Calculated properties

PBEsol run on K1 La1 Nb2 O6 (space group #123) finished: mean density of states in a window of roughly ±0.2 eV centred on E_F = 0.286 states/eV per atom
PET-OMAD-S (machine-learned potential) run on Cu2CdSiSe4 (space group I-4), +1.2% biaxial strain in the (001) plane finished: E_strained − E_unstrained = 1.283 meV per atom, direction-averaged in-plane stress σ_ip (positive for tension) = 0.771 GPa
PBEsol run on calcium ferrite (CaFe2O4) (space group #63), -1% uniaxial strain along [001] finished: mean density of states in a window of roughly ±0.4 eV centred on E_F = 0.680 states/eV per atom, spin polarization near E_F = -32.88 %, largest on-site spin moment = 3.022 μB, E_strained − E_unstrained = 0.827 meV per atom, applied uniaxial stress (σ > 0 for tension) = -1.789 GPa [expt.: unstrained CaFe2O4 (Pnma): ordered moment = 4 μB (for Fe, 4.2 K)]
PBEsol run on Rb2N2O3Se2S (space group Pm), +0.8% biaxial strain in the (001) plane finished: lattice constant a = 5.710 angstrom, b lattice parameter = 6.310 angstrom, length of lattice vector c = 6.726 angstrom, crystallographic density D_x = 3.012 g/cc, mean NN distance = 1.769 angstrom, shortest center-to-vertex distance in the N coordination polyhedron = 1.243 angstrom
MS2 run on Ge1 O8 Si2 Zr1 (space group #12), at 6 GPa finished: effective mass of electrons = 0.99 m_0
PET-OMAD-S (machine-learned potential) run on Al2 Ga3 N6 Sc1 (space group #156) finished: E_f = -1.06 eV/atom
r2SCAN run on diamond (carbon), -0.5% biaxial strain in the (001) plane finished: directionally averaged hole effective mass (harmonic mean) = 0.322 m_0, E_strained − E_unstrained = 1.070 meV per atom, direction-averaged in-plane stress σ_ip (positive for tension) = -6.144 GPa [expt.: C (diamond, Fd-3m): hole mass = 1.1 m_e (single crystal, 1e+16 carriers per cm³, 300 K, type IIb, p-type, optical)]
PBEsol run on C5 Ta2 Ti2 V1 (space group #166), +3% biaxial strain in the (0001) plane, other dimensions held finished: mean density of states in a window of roughly ±0.2 eV centred on E_F = 0.385 states/eV per atom
PBE run on N3 Nb1 Ta1 Ti1 (space group #156) (remark: doubtful: it includes the strain energy of another functional's geometry) finished: E_f = -1.16 eV/atom
HSE06 run on CsRbSnI6 (space group F-43m) finished: calculated minimum vertical band gap = 0.665 eV
PBEsol run on Ge1 Si7 (space group #215) finished: wavenumber of the lowest-lying optical phonon at the Brillouin zone centre (negative if imaginary) = 110.3 cm-1
rigid-ion Morse (force field) run on Ge2 O5 Zn1 (space group #2) finished: shear modulus (VRH average) = 69.92 GPa, E_Hill = 172.1 GPa, Voigt-Reuss-Hill Poisson ratio ν_VRH = 0.231, isotropic aggregate V_P = 5.915 km/s, polycrystalline shear wave velocity = 3.500 km/s, θ_D^el = 526.0 K
PBE run on C2 Si3 Sn1 (space group #156), +2.4% biaxial strain in the (0001) plane, other dimensions held finished: E_strained − E_unstrained = 12.63 meV per atom, direction-averaged in-plane stress σ_ip (positive for tension) = 5.145 GPa
PBEsol run on Ag1 As1 F4 (space group #65) finished: E_f = -1.57 eV/atom
r2SCAN+rVV10 run on As1 In4 P3 (space group #38) (remark: doubtful: it includes the strain energy of another functional's geometry) finished: E_f = -0.34 eV/atom
PET-OMAD-S (machine-learned potential) run on Cu3In (space group P-3m1), at 4 GPa finished: average volume per atom = 13.9 Å³/atom